Ta₂Mo₄C₃ (space group C2/m), neutral C vacancy defect (Vac(C)) (next to 2 Mo and 4 Ta), 27-atom cell, from the pure elements; MACE-MPA-0 (machine-learned potential); formation energy: 1.6 eV
FeIn₂Se₄ (iron diindium tetraselenide) (space group I4̄2m), (101) facet, 10.3 Å film; DFT (r2SCAN); electron affinity: 4.9 eV
LaZrPd₂Sb₂ (space group P3̄m1); PET-OMat-S (machine-learned potential); elastic constant C44: 39.69 GPa; Poisson's ratio (Hill average): 0.324; longitudinal speed of sound in a polycrystal: 4.094 km/s; transverse speed of sound in a polycrystal: 2.089 km/s; elastic Debye temperature: 246.4 K
Sc₃BPb (space group R3̄m), Al substituting for Pb (Al(Pb)), 1 in 7; DFT (r2SCAN); lattice constant a: 6.608 Å; lattice constant c: 8.088 Å; mean distance from the doped site to its 12 nearest neighbours: 3.264 Å; change in volume per atom: -0.363 %
YFe₂Ge₂ (space group I4/mmm), Al substituting for Fe (Al(Fe)), 1 in 10; hybrid DFT (HSE06) (remark: doubtful: it includes the strain energy of another functional's geometry); substitution energy: -5.2 eV
MgSiPAs (space group I2₁2₁2₁); DFT-LDA (remark: doubtful: it includes the strain energy of another functional's geometry); formation energy: -0.4 eV/atom
NbW2Al (space group Immm); HISS (remark: doubtful: it relaxed to a cell whose proportions differ from the given one's by over 8%); density of states within about 0.4 eV of the Fermi level: 0.453 states/eV per atom
MgCdTe₂ (space group P4/mmm); TM; theoretical band gap: 0.0 eV
RbPbAs (space group P6₃mc), neutral As vacancy defect (Vac(As)), 24-atom cell, from the pure elements; DFT-LDA (remark: doubtful: it includes the strain energy of another functional's geometry); formation energy: 1.2 eV
CrRh₃ (space group P6₃/mmc); DFT (PBEsol) (remark: doubtful); magnetic moment: 0.1 μB/atom
Cd₃Zn₂Se₂Te₃ (space group Imm2), (100) facet, 4.3 Å film; hybrid DFT (HSE06); mean distance to the nearest neighbour: 2.575 Å; distance between the film's outermost nuclei: 3.097 Å; shortest distance between two atoms: 2.377 Å
Rb₂TcCl₂Br₄ (space group I4/mmm), (101) facet, 11.7 Å film; DFT-LDA; work function: 5.1 eV
MgCd₂Cl₆, neutral Cl vacancy defect (Vac(Cl)) (next to 1 Cd and 2 Mg) in a sheet, 27-atom cell, from the pure elements; PBEsol+D3 (remark: doubtful: it includes the strain energy of another functional's geometry); formation energy: 4.2 eV
SnS₂ (stannic sulfide) (space group C2/m), Bi substituting for S (Bi(S)), 1 in 24; HSE06+D3(BJ); theoretical widest gap near the Fermi level: 1.502 eV; theoretical gap between filled and empty levels: 1.502 eV; net spin moment of the cell: 1 μB; largest spin moment on one atom: 0.438 μB [experiment: undoped SnS2 (P-3m1): band gap = 2.31 eV]
RbNbCl6 (space group R-3); DFT (PBEsol) (remark: doubtful); hole mass (harmonic mean over directions): 2.450 m_e
Pb4S2SeTe (space group C2), neutral S-on-Se antisite, 32-atom cell; DFT (PBEsol); theoretical gap between filled and empty levels: 0.160 eV